DFT results

Compound, Space group, Case, Method, Lowest optical phonon at the zone centre (negative if imaginary) [cm⁻¹]
Al2PAs, P3m1, +3% biaxial strain in the (0001) plane, DFT (PBE), 89.46